Calculated properties

crystal  system  functional  remark  integrated s spin density within the atom's PAW sphere [electrons]  l = 1 projected spin population in the atom's PAW augmentation sphere [electrons]  d-projected spin population within the atomic PAW sphere [electrons]
amorphous InGaZnO4 of low density (4.75 g/cm³)  Ga atom (neighbours O at 1.82, 1.84, 1.85 and 1.89 Å; nearest metal Zn at 2.71 Å; 4.13 Å from the defect) at an O vacancy (charge +1; the missing O was bonded to 2 In, 1 Ga and 1 Zn; nearest metals Ga at 1.9 Å, Zn at 2.4 Å, In at 2.7 Å, In at 2.8 Å and Zn at 3.4 Å)  r2SCAN  a learned potential made the glass; this form is never the stable one in HSE06  0.002  0.003  0.001